Q: What does r2SCAN+rVV10//rev-vdW-DF2 give for BN on the Si-terminated (111) surface of NiSi$_2$ (remark: the same calculation in rev-vdW-DF2 missed its lab check)?
A: The formation energy E$_f$ with respect to gaseous BH$_3$, NH$_3$ and H$_2$ is 0.02 eV.

Task: estimate the HSE06 hybrid DFT result for the (N$_{O}$–P$_{Si}$) defect complex in alpha-quartz silica (charge -1, spin 1/2, about C1 symmetry, nucleus: O with 1 Si at 1.60 Å and 1 P at 1.79 Å, 1.79 Å from the atom with the most spin) (remark: this charge is never the stable one).
Answer: integrated p spin density inside the atomic PAW sphere 0.150 electrons

Task: estimate the DFT-LDA result for Al,Nb-codoped polar orthorhombic HfO$_2$ (Pca2₁) with 6.25% Al and 6.25% Nb on the cation sites (stress-free, one quasi-random Hf28Al2Nb2O64 cell) (remark: not checked against measurements).
Answer: bulk modulus (Voigt–Reuss–Hill average) 222 GPa and Hill average of the shear modulus, μ$_H$ 112 GPa

Q: What does ωB97X-D3(BJ) give for gaseous W(N2)⁺ (sextet, cation of: (dinitrogen)tungsten)?
A: The harmonic normal-mode frequency no. 1 of 4 counted from the lowest is 280 cm^-1, the harmonic normal-mode frequency no. 2 of 4 counted from the lowest is 281 cm^-1, the harmonic normal-mode frequency no. 3 of 4 counted from the lowest is 326 cm^-1 and the harmonic normal-mode frequency no. 4 of 4 counted from the lowest is 2389 cm^-1.

Task: estimate the HSE06 on r2SCAN+rVV10 geometries result for a slab model of the monoclinic ZrO$_2$ (001) surface (P21/c, free-standing, 2 cation layers) (with 2 H2O taken up on each face per 27 Å² cell) (remark: the same calculation in r2SCAN+rVV10 missed its lab check).
Answer: surface energy per unit area (mean of both faces, relative to the crystal and free H2O at 0 K) 0.02 J m-2 and integral adsorption energy per H$_2$O, starting from the uncovered film (negative for exothermic uptake) -1.402 eV

Task: estimate the PBE0-D3(BJ) result for gaseous S(OH)2.
Answer: S-L bond length (L bound through O) 1.637 Å, IAO charge on the central S 0.62 e and QTAIM atomic charge q(S) at the central atom 1.12 e

Task: estimate the rev-vdW-DF2//r2SCAN+rVV10 result for the reaction N-H* + MoOF4 → N-MoOF3* + HF on β-Si$_3$N$_4$(0001) with surface group densities of 6.0 nm⁻² (OH) and 6.0 nm⁻² (NH) (1.50 nm² cell) (remark: not checked against measurements; other bonds change too; the slab has a lower form).
Answer: overall reaction energy, separated reactants to separated products 0.22 eV

Q: What does transition-state theory on r2SCAN+rVV10 give for the reaction Hf(NEtMe)4 → Hf(NEtMe)3* + NEtMe* (with further changes of bonds; Hf(NEtMe)4 = tetrakis(ethylmethylamido)hafnium) on bare C54-TiSi2(001) (1.57 nm² cell, gas at 10 Pa) (remark: this method missed its lab check on sticking probabilities; includes a rearrangement of the surface; other bonds change too; the product can fall back, so it assumes a further step that takes 1 s; the saddle may be that of another motion; the slab has a lower form)?
A: The log10 of the site-normalised net rate (s⁻¹) at 150 °C, parallel reactions not considered is -1.5, the log10 of the site-normalised net rate (s⁻¹) at 250 °C, parallel reactions not considered is -1.1, the log10 of the site-normalised net rate (s⁻¹) at 350 °C, parallel reactions not considered is -0.7 and the log10 of the site-normalised net rate (s⁻¹) at 450 °C, parallel reactions not considered is -0.5.

Q: What does HSE06 hybrid DFT give for Zr$_3$Cu$_4$Si$_4$ (zirconium copper silicide) (Immm) (r2SCAN structure, axes a < b < c)?
A: The Fermi velocity averaged over the Fermi surface is 5.33 ×10⁵ m/s.

Task: estimate the RPBE + transition-state theory with a kT/h prefactor result for Si dangling bond back-bonded to one Ge, one O and one Si near the interface of HfO$_2$/SiO$_2$ on Si$_{0.75}$Ge$_{0.25}$(001) pseudomorphically strained to Si (0.6 Å into the Si0.75Ge0.25 from interface 1, the upper (001) face of Si0.75Ge0.25 against SiO2, total charge 0, reaction: Si-F + H2O → Si-OH + HF) (remark: one path at one site in one model; more than one step, with one saddle converged; not checked against measurements).
Answer: log10 k$_f$ (k$_f$ in s⁻¹, ZPE-corrected) at 125 °C -27.6, log10 k$_f$ (k$_f$ in s⁻¹, ZPE-corrected) at 400 °C -10.8, log10(k$_{rev}$/s⁻¹) with zero-point energy correction at 125 °C -4.9 and log10(k$_{rev}$/s⁻¹) with zero-point energy correction at 400 °C 2.6

Task: estimate the rev-vdW-DF2 result for AlCl3 adsorbed on Al/Ni-terminated NiAl(110) precovered with 12.8 Al per nm² (0.94 nm² cell).
Answer: q$_{Bader}$(ads) -1.10 e, change in work function due to adsorption 0.51 eV and highest harmonic wavenumber of the adsorbate 494 cm^-1

Q: What does r2SCAN+rVV10 give for the etch step (*Si)2(*SiI)SiI + I2(g) → (*Si)2SiI2 + *SiI2 (I2 breaking the Si-Si dimer bond) on Si(100)-(2×1), with one I on each dimer atom (1.18 nm² cell) (remark: not checked against measurements; a ligand bridges two atoms, which the equation doesn't show; includes the strain of a crowded layer; other bonds change too)?
A: The product energy with respect to the separated reactants is 2.24 eV.

Q: What does DFT-LDA give for rutile-type TiO$_2$ with 1 Ge substituted for Ti per 8 formula units ((110) film clamped to the lattice of RuO2, space group Cm, the ideal rutile cell's axes a ≤ b, single domain at 0 K and fixed strain) (remark: the same calculation in r2SCAN+rVV10 missed its lab check; a very soft mode makes the permittivity uncertain normal to the film; for one orientation of the dopants; the cell is polar, so this may be a frozen ferroelectric's response; undoped rutile TiO2 comes out much too soft)?
A: The average static dielectric constant is 266, the static ε$_r$ perpendicular to the film surface is 197, the static ε$_r$ (E ∥ a) is 211, the static dielectric tensor component ε$_{bb}$ is 211 and the static ε$_r$ along c is 374.

Q: What does rev-vdW-DF2 on r2SCAN+rVV10 geometries give for one H2O molecule in carbon-doped oxide (SiCOH) with one CH3 for every three Si (amorphous Si$_{30}$C$_{10}$O$_{55}$H$_{30}$ model) (at one cell's lowest site, centred 2.68 Å from the nearest atom of the undisturbed glass, closest contact H to O 2.14 Å) (remark: not checked against measurements; the glass is a bond-switching model)?
A: The E$_{sol}$ (vs. free gas, < 0 if bound) is -0.45 eV.

Task: estimate the transition-state theory on RPBE//r2SCAN+rVV10 result for the reaction SiH3* + H* → SiH2* + H2(g) (elimination from an adsorbed fragment; the group's H leaves with the other site's H) at two bonded surface atoms (Ge-SiH3 and Ge-H) on otherwise H-terminated Ge(110) (1.36 nm² cell) (remark: not checked against measurements).
Answer: log10 of the rate coefficient for crossing the barrier, in s⁻¹, at 300 °C -4.0, log10 of the rate coefficient for crossing the barrier, in s⁻¹, at 400 °C -1.5 and log10 of the rate coefficient for crossing the barrier, in s⁻¹, at 500 °C 0.4

Task: estimate the DD-r2SCAN result for the (N$_{O}$–H$_{i}$) defect complex in monoclinic hafnia (P2$_1$/c) (on the O site with 4 Hf neighbours at a mean 2.20 Å, net spin 1 μB at charge -1 and 0 μB at charge -2, in a metastable form at charge -1) (remark: one charge is never the lowest (negative U); the pair isn't bound at some charges).
Answer: (−1/−2) charge transition level above the VBM 3.33 eV and (−1/−2) charge transition level below the CBM 3.25 eV

Q: What does PBEsol + a Boltzmann size-effect model give for D022 Al3Ti (I4/mmm) (averaged over orientations, single crystal with fully diffuse surfaces, D022 structure) (remark: not checked against measurements; its bulk resistivity comes from a calculation that missed its lab check)?
A: The thin-film resistivity at 295 K and 5 nm thickness is 22.8 micro-ohm cm, the thin-film resistivity at 295 K and 10 nm thickness is 16.5 micro-ohm cm, the thin-film resistivity at 295 K and 20 nm thickness is 13.1 micro-ohm cm and the thin-film resistivity at 295 K and 50 nm thickness is 11.0 micro-ohm cm.

Q: What does r2SCAN-D4//PBE0-D3(BJ) give for the gas-phase reaction Pd(nacnac)2 → Pd(nacnac) + nacnac (nacnac: N,N'-dimethyl-2,4-pentanediiminato) (remark: not checked against measurements)?
A: The bond dissociation enthalpy (BDE) at 298 K is 315.1 kJ/mol.

Task: estimate the LAK on r2SCAN geometries result for a Zn atom (bonded to 3 O; to 4 O without the defect; 2.15 Å from the defect) at an O vacancy holding one H (charge -1; as H on metal; the missing O was bonded to 2 In and 1 Ga; nearest metals Zn at 1.5 Å, In at 1.9 Å, Zn at 2.1 Å, Zn at 2.6 Å and Ga at 3.0 Å) in amorphous InGaZnO4 (cooled at 270 K/ps) (remark: such values missed their lab check; a learned potential made the glass; metals trap two of the electrons, and in HSE06 such forms are almost never as stable as charge +1; includes a lasting rearrangement of the glass; the sign means little, as η is near 1).
Answer: ⁶⁷Zn C_Q 46.5 MHz

Q: What does harmonic transition-state theory on RPBE//rev-vdW-DF2 give for the reaction Ni(Me-amd)* → Ni(CH3NC(CH3)NCH2)* + H* on Ni/Si-terminated NiSi(111) (Me-amd: N,N'-dimethylacetamidinate) (remark: the barrier may be too low, as DFT didn't follow the whole path)?
A: The log₁₀ of the forward rate constant k$_f$ (s⁻¹) at 200 °C is -1.4, the log₁₀ of the forward rate constant k$_f$ (s⁻¹) at 300 °C is 1.1, the log₁₀ of the forward rate constant k$_f$ (s⁻¹) at 400 °C is 2.9 and the log10(k$_{rev}$/s⁻¹) at 300 °C, per site at unit coverages is -1.6.

Task: estimate the HSE06 on r2SCAN+rVV10 geometries result for the polar Pca2₁ phase of ZrO$_2$ with 6.25 cat.% Ga and compensating vacancies on 1.56% of O sites ((111) film at +3% biaxial strain, one quasi-random Zr30Ga2O63 cell) (remark: not checked against measurements; the polar phase is strongly distorted).
Answer: calculated bandgap (counting any defect levels) 5.12 eV

Task: estimate the rev-vdW-DF2 result for CH$_3$CH(C)NC(CH$_3$)N* → CH$_3$C(N)N* + CH$_3$CHC* on Co(0001).
Answer: C–N distance in the transition state, breaking bond 2.04 Å, ν$_{imag}$ of the transition state (magnitude, slab frozen) 351 cm^-1, Bader charge on the adsorbate in the transition state (net) -1.52 e and ΔE$_{ZPE}$‡ for the forward reaction -0.11 eV

Q: What does LAK + Boltzmann transport with a constant mean free path give for intermetallic Sc$_2$RuIn (P4/mmm) (r2SCAN structure) (remark: the same calculation in r2SCAN missed its lab check)?
A: The low-field ordinary Hall constant at 295 K for a field applied along the a direction (positive if hole-like) is 2.70 ×10⁻¹⁰ m³/C, the initial slope dρ_H/dB of the ordinary Hall resistivity at 295 K for B ∥ c (negative if electron-like) is 9.55 ×10⁻¹⁰ m³/C and the ordinary Hall effect (OHE) coefficient averaged over orientations at 295 K (weak field, negative for electrons) is 4.99 ×10⁻¹⁰ m³/C.

Q: What does optB88-vdW//rev-vdW-DF2 give for the reaction Ru(acac)3(g) + 6 Al(C2H5)3(g) → RuAl6(s) + 3 CH3CHCHC(CH3)O(g) + 27/2 C2H4(g) + 9/2 C2H6(g) + 3 H2O(g) (acac: acetylacetonate) (remark: this method missed its lab check, putting depositions too far uphill)?
A: The reaction energy (electronic) is 6.45 eV, the thermodynamic driving force as ΔG of reaction at 200 °C, each gas at 1 bar is -5.55 eV, the thermodynamic driving force as ΔG of reaction at 300 °C, each gas at 1 bar is -7.86 eV and the thermodynamic driving force as ΔG of reaction at 400 °C, each gas at 1 bar is -10.12 eV.